Ra₄VN₄ in P-1 by r2SCAN+rVV10 -> mean Bader atomic volume of radium 33.8 Å³, mean Bader atomic volume of vanadium 8.1 Å³, mean Bader atomic volume of nitrogen 18.6 Å³
K₂ThSeS₂ in C2/m by r2SCAN+rVV10 -> mean Bader atomic volume of potassium 21.6 Å³, mean Bader atomic volume of thorium 21.7 Å³, mean Bader atomic volume of selenium 40.5 Å³, mean Bader atomic volume of sulfur 36.9 Å³
Zr4PdGa in P4/mcc by r²SCAN -> mean Bader atomic volume of zirconium 19.3 Å³, mean Bader atomic volume of palladium 22.5 Å³, mean Bader atomic volume of gallium 22.0 Å³
NaBi2NbO6 in P21/c by r²SCAN -> mean Bader atomic volume of sodium 8.0 Å³, mean Bader atomic volume of bismuth 18.0 Å³, mean Bader atomic volume of niobium 8.9 Å³, mean Bader atomic volume of oxygen 14.1 Å³
LaSiF in Cmcm by r²SCAN -> mean Bader atomic volume of lanthanum 20.5 Å³, mean Bader atomic volume of silicon 24.7 Å³, mean Bader atomic volume of fluorine 12.9 Å³
CaFe4(PO4)4 in P1 by r2SCAN+U -> mean Bader atomic volume of calcium 13.0 Å³, mean Bader atomic volume of iron 11.3 Å³, mean Bader atomic volume of phosphorus 2.8 Å³, mean Bader atomic volume of oxygen 17.8 Å³
AgCuPuS₃ in P-1 by r²SCAN -> mean Bader atomic volume of silver 22.3 Å³, mean Bader atomic volume of copper 13.2 Å³, mean Bader atomic volume of plutonium 19.1 Å³, mean Bader atomic volume of sulfur 27.3 Å³
FrAlH₂ in Cmcm by r²SCAN -> mean Bader atomic volume of francium 45.5 Å³, mean Bader atomic volume of aluminum 21.4 Å³, mean Bader atomic volume of hydrogen 15.7 Å³
Nb₂V₄Zn₃N₃ in C2/c by r²SCAN -> mean Bader atomic volume of niobium 15.2 Å³, mean Bader atomic volume of vanadium 9.5 Å³, mean Bader atomic volume of zinc 15.2 Å³, mean Bader atomic volume of nitrogen 9.5 Å³
Ba₂Pd₄Si₃ in Cmce by r²SCAN -> mean Bader atomic volume of barium 23.6 Å³, mean Bader atomic volume of palladium 20.5 Å³, mean Bader atomic volume of silicon 17.4 Å³
Sc3Rh2PdGa3 in P-62m by r²SCAN -> mean Bader atomic volume of scandium 10.8 Å³, mean Bader atomic volume of rhodium 23.6 Å³, mean Bader atomic volume of palladium 20.7 Å³, mean Bader atomic volume of gallium 17.1 Å³
Co(O₂)F₄ in P-1 by r2SCAN+U+rVV10 -> mean Bader atomic volume of cobalt 7.1 Å³, mean Bader atomic volume of oxygen 11.9 Å³, mean Bader atomic volume of fluorine 13.8 Å³
C₁₂H₁₆O₂ in P-1 by r2SCAN+rVV10 -> mean Bader atomic volume of carbon 7.9 Å³, mean Bader atomic volume of hydrogen 6.5 Å³, mean Bader atomic volume of oxygen 17.5 Å³
Ti₂CoB₂ in Cmmm by r²SCAN -> mean Bader atomic volume of titanium 8.9 Å³, mean Bader atomic volume of cobalt 15.2 Å³, mean Bader atomic volume of boron 9.6 Å³
PtCu₃ in I4/mmm by r²SCAN -> mean Bader atomic volume of platinum 17.7 Å³, mean Bader atomic volume of copper 10.8 Å³
La₃MgSn₁₂ in P4/mmm by r²SCAN -> mean Bader atomic volume of lanthanum 23.1 Å³, mean Bader atomic volume of magnesium 8.0 Å³, mean Bader atomic volume of tin 29.7 Å³
RbCuHgCl₄ in P2₁/m by r2SCAN+rVV10 -> mean Bader atomic volume of rubidium 28.1 Å³, mean Bader atomic volume of copper 11.8 Å³, mean Bader atomic volume of mercury 21.5 Å³, mean Bader atomic volume of chlorine 28.7 Å³
Sr₂Ag₆Sn in P-3m1 by r²SCAN -> mean Bader atomic volume of strontium 19.8 Å³, mean Bader atomic volume of silver 23.1 Å³, mean Bader atomic volume of tin 29.5 Å³
CsRb2BP2 in C2/c by r2SCAN+rVV10 -> mean Bader atomic volume of cesium 39.1 Å³, mean Bader atomic volume of rubidium 30.0 Å³, mean Bader atomic volume of boron 18.6 Å³, mean Bader atomic volume of phosphorus 40.1 Å³
C10H12O2 in P-1 by r2SCAN+rVV10 -> mean Bader atomic volume of carbon 10.4 Å³, mean Bader atomic volume of hydrogen 5.8 Å³, mean Bader atomic volume of oxygen 15.3 Å³
PrSbTe in P4/nmm by r2SCAN+rVV10 -> mean Bader atomic volume of praseodymium 21.2 Å³, mean Bader atomic volume of antimony 31.4 Å³, mean Bader atomic volume of tellurium 38.1 Å³
SrGe₂As₂ in R-3m by r2SCAN+rVV10 -> mean Bader atomic volume of strontium 19.4 Å³, mean Bader atomic volume of germanium 19.8 Å³, mean Bader atomic volume of arsenic 29.7 Å³
ZnNiO₂ in R-3m by r2SCAN+U -> mean Bader atomic volume of zinc 8.3 Å³, mean Bader atomic volume of nickel 8.5 Å³, mean Bader atomic volume of oxygen 10.5 Å³
Zr6AgAu in Pm-3 by r²SCAN -> mean Bader atomic volume of zirconium 18.7 Å³, mean Bader atomic volume of silver 27.0 Å³, mean Bader atomic volume of gold 30.0 Å³